Task: estimate the r2SCAN+rVV10 result for a free-standing (100) film of 6 cation layers cut from polar orthorhombic (Pca21) ZrO2 (polar axis c, with 1 × (O replaced by NH) on each face per 26 Å² cell) (remark: not checked against measurements).
Answer: avg. bond length of surface O (CN = 4) 2.22 Å and average Bader charge of surface O_4c -1.36 e

Task: estimate the r2SCAN+rVV10 result for a free-standing (101) film of 5 cation layers cut from tetragonal (P42/nmc) Hf0.5Zr0.5O2 (indexed on a 3.6 × 3.6 × 5.2 Å cell, Hf and Zr in alternate planes, with 2 × (O replaced by 2 F) on each face per 45 Å² cell) (remark: not checked against measurements).
Answer: average M–O_4c bond length at the lower-vacuum-level surface 2.25 Å and mean Bader charge on O atoms coordinated by 4 cations on the lower-vacuum-level face -1.34 e

Q: What does r2SCAN+rVV10 give for the 2-cation-layer free-standing (0001) slab of hexagonal wurtzite ZnO (P63mc) ((2×2) surface cell, OH⁻ on the positive face and H⁺ on the negative face, 2 of each added per 36 Å²) (remark: not checked against measurements)?
A: The average metal–oxygen bond distance for O bonded to 4 cations at the positively poled surface is 1.99 Å, the mean QTAIM charge of O with 4 nearest-neighbour cations at the polarisation's positive face is -1.26 e, the mean distance from OH to its 3 neighboring cations at the surface with positive polarization charge is 2.16 Å and the mean Bader charge on OH bonded to 3 cations at the positive polar face is -0.69 e.

Q: What does r2SCAN+rVV10 give for a free-standing (111) film of 3 cation layers cut from polar orthorhombic (Pca21) HfO2 (polar axis c, with 1 × (F⁻ added on the positive face and O replaced by F on the negative face) per 45 Å² cell) (remark: not checked against measurements)?
A: The mean bond distance from O to its 4 nearest-neighbor cations at the surface the polarization points away from is 2.17 Å and the average partial charge (Bader) of O with cation coordination number 4 at the negative polar surface is -1.33 e.

Task: estimate the r2SCAN+rVV10 result for a substrate-free alpha-Al₂O₃ film (R-3c corundum) with (11-20) orientation and 6 layers of cations (indexed with a = 4.8 Å, b = 4.8 Å, c = 13.0 Å, coverage of 1 NH₃ per 36 Å² on each surface) (remark: not checked against measurements).
Answer: avg. bond length of surface O (CN = 4) 1.96 Å and average Bader charge of surface O_4c -1.68 e